crystal  space group  case  functional  result
In3AlO6  R-3  (21-34) surface, ending in In2O3 over In2Al2O6, from the bulk band edges  HSE  electron affinity 3.67 eV
In2AlSb3  I-4m2  (100) surface plane, In2AlSb3-terminated, with In2AlSb3 beneath, from the bulk band edges  HSE  ionization potential 4.92 eV
Na3As  P63/mmc  (0001) surface, ending in Na over NaAs, from the bulk band edges  HSE  ionization potential 2.95 eV
pyroxene SrCoGe2O6  -  (110) surface plane, O-terminated, with CoO beneath, from the bulk band edges  r2SCAN+U  electron affinity 3.81 eV
Zr2Si0.5Ir0.5  I4/mcm  random-alloy phase  r²SCAN  formation energy -0.73 eV per atom
Na2Ir(OH)6  P-1  (001) surface plane, OH-terminated, with Na beneath, from the bulk band edges  r2SCAN+rVV10  electron affinity 2.67 eV
BaAs2O6  C2/c  (110) surface plane, O-terminated, with Ba beneath  r²SCAN  calculated gap at face 3.85 eV
zinc-blende SiGe  F-43m  interstitial O next to interstitial O, an ordered alloy  HSE  binding energy (positive if they attract) (O_i(0) + O_i(0) → O_i–O_i(0)) 0.58 eV